When FePd4 (I4/m) is calculated with r²SCAN, the net magnetic moment μ is 0.9 μB per atom.
When Zr3Al3C5 (P63/mmc) is calculated with r2SCAN+rVV10, the net magnetic moment μ is 0.0 μB per atom.
When Ba2CsPd2Si15 (R3) is calculated with r²SCAN, the net magnetic moment μ is 0.0 μB per atom.
We ran r²SCAN on C3NNbTi3 (P4/mmm) and found that its net magnetic moment μ is 0.0 μB per atom.
We ran r²SCAN on KNaO2Pt (P21/m) and found that its net magnetic moment μ is 0.0 μB per atom.
We ran r2SCAN+rVV10 on (HXe)(CN) (R3m) and found that its net magnetic moment μ is 0.0 μB per atom.
When N4PRe (I-4) is calculated with r²SCAN, the net magnetic moment μ is 0.0 μB per atom.
When Ba2CuO6Te (C2/m) is calculated with r2SCAN+U, the net magnetic moment μ is 0.0 μB per atom.
When NbWSi4 (P4/mmm) is calculated with r²SCAN, the net magnetic moment μ is 0.0 μB per atom.
We ran HSE on Ca2O7Ta2 (Fd-3m) and found that its net magnetic moment μ is 0.0 μB per atom.
When BeN2Si (P-4m2) is calculated with HSE, the net magnetic moment μ is 0.0 μB per atom.
We ran r2SCAN+rVV10 on Hg6GeTe4S4 (F-43m) and found that its net magnetic moment μ is 0.0 μB per atom.
We ran r2SCAN+rVV10 on As8Mg11Sn (P-3m1) and found that its net magnetic moment μ is 0.0 μB per atom.
When BaN4 (P42/mnm) is calculated with r²SCAN (remark: the magnetic order is undecided), the net magnetic moment μ is 0.0 μB per atom.
We ran r²SCAN on InSe (Cc) and found that its net magnetic moment μ is 0.0 μB per atom.
We ran HSE06+D3 on As2CsInZn (Pnma) and found that its net magnetic moment μ is 0.0 μB per atom.
When Lu2S3 (R-3c) is calculated with r²SCAN, the net magnetic moment μ is 0.0 μB per atom.
When AsTa9 (P4/nmm) is calculated with r2SCAN+rVV10, the net magnetic moment μ is 0.0 μB per atom.
We ran r²SCAN on AsBCa2N4 (I-4) and found that its net magnetic moment μ is 0.0 μB per atom.
We ran r²SCAN on Ni4O17Pr8 (C2) (remark: 4f moments left out) and found that its net magnetic moment μ is 0.0 μB per atom.
When Hf2V3Si (P63/mmc) is calculated with r²SCAN, the net magnetic moment μ is 0.2 μB per atom.
When Al5CsGe5O20Tl4 (P-4) is calculated with HSE, the net magnetic moment μ is 0.0 μB per atom.
When CaH2O2S2Sn (P-3m1) is calculated with r2SCAN+rVV10, the net magnetic moment μ is 0.0 μB per atom.
We ran r²SCAN on C54 NbSi2 (Fddd) and found that its net magnetic moment μ is 0.0 μB per atom.
When GaSb (Pbam) is calculated with r2SCAN+rVV10, the net magnetic moment μ is 0.0 μB per atom.
We ran r2SCANh on Hf2(CN2)F6 (Cmmm) and found that its net magnetic moment μ is 0.0 μB per atom.
When NiP8Pt3 (R-3) is calculated with r²SCAN, the net magnetic moment μ is 0.0 μB per atom.
When F4FeNi (Cmmm) is calculated with r2SCAN+U, the net magnetic moment μ is 0.3 μB per atom.
We ran r2SCAN+rVV10 on Ba2HgTaO6 (R-3) and found that its net magnetic moment μ is 0.0 μB per atom.
We ran r²SCAN on CoFeLuSi2 (I-4m2) and found that its net magnetic moment μ is 0.0 μB per atom.
We ran r²SCAN on B6MgV2 (P6/mmm) and found that its net magnetic moment μ is 0.0 μB per atom.
We ran r2SCANh on GaInMgN4Sn (Pc) and found that its net magnetic moment μ is 0.0 μB per atom.